film of Bi(0001) on B-terminated ScB2(0001) (aluminium diboride type) | r2SCAN+rVV10 | work of adhesion (limited to the metal's work of cohesion): 0.46 J/m2
film of Bi(0001) on SnO2-terminated BaSnO3(001) (cubic perovskite type) | r2SCAN+rVV10 (remark: this method failed a lab check: a work of adhesion's change between two substrates) | work of adhesion (limited to the metal's work of cohesion): 0.73 J/m2
Cd(0001) on B-ended W2B(001) (CuAl2 structure) | r2SCAN+rVV10 | work of adhesion (limited to the metal's work of cohesion): 1.03 J/m2